Simulation summary

Crystal  Space group  Method  Width of hyperbolic range [eV]  Mean interband ε2 from 800 to 2500 nm
Sc5SiSe5  No. 12  DFT-r2SCAN  0.00  3.8
intermetallic LaNi2Ga2  No. 139  DFT-r2SCAN  0.00  27
RhPtSb2 (rhodium platinum antimonide)  No. 164  DFT-r2SCAN  0.00  29
intermetallic LaNi3CuZn  No. 10  DFT-r2SCAN  0.00  57
CuAuO2 (copper gold oxide)  No. 98  DFT-r2SCAN  0.00  12
intermetallic Sc3Au2Al3  No. 189  DFT-r2SCAN  0.00  46
Ti5NbAl4  P4/mmm  DFT-r2SCAN  0.03  41
intermetallic Ni4Zn5Ga  No. 12  DFT-r2SCAN  0.00  38
La4P2Cl3  P-3m1  r2SCAN+rVV10  0.20  12
intermetallic BaCaMg2  No. 123  DFT-r2SCAN  0.00  25
intermetallic ThIn  No. 57  DFT-r2SCAN  0.00  45
intermetallic Y2RuPd  No. 123  DFT-r2SCAN  0.00  42
LaIrSi  P63/mmc  DFT-r2SCAN  0.00  37
Y3Cu4P4O2  No. 139  DFT-r2SCAN  0.25  10
Ba2Au6AlGe  Immm  DFT-r2SCAN  0.00  29
intermetallic Ca4Zn3Sn  No. 166  DFT-r2SCAN  0.00  15
intermetallic Y3RuZn8  No. 160  DFT-r2SCAN  0.00  43
intermetallic CaMg3Al2  No. 12  DFT-r2SCAN  0.00  54
LaY5Ag6  Cmmm  DFT-r2SCAN  0.00  30
α-ThSi2-type lanthanum disilicide  No. 141  DFT-r2SCAN  0.00  30
intermetallic TiPtZn  No. 189  DFT-r2SCAN  0.00  34
intermetallic BaZn2Sn2  No. 139  DFT-r2SCAN  0.33  26
La2Au2Zn  C2/m  DFT-r2SCAN  0.00  50
Cs3Tl2AgBr9 (cesium thallium silver bromide)  No. 164  r2SCAN+rVV10  0.14  2.7
LaNi2SnAs (lanthanum nickel tin arsenide)  No. 129  DFT-r2SCAN  0.00  29
intermetallic YRh2Ir  No. 166  DFT-r2SCAN  0.00  64
Pd3Sn2Sb (palladium tin antimonide)  No. 63  DFT-r2SCAN  0.00  38
intermetallic TiNb6Au  No. 38  DFT-r2SCAN  0.00  62
ScIn2  I41/amd  DFT-r2SCAN  0.00  45
intermetallic Mg5Au3In  No. 193  DFT-r2SCAN  0.00  57
InTiS2 (indium titanium sulfide)  No. 166  DFT-r2SCAN  0.33  21
Sr2Rh3CuSb4 (strontium rhodium copper antimonide)  No. 115  DFT-r2SCAN  0.00  28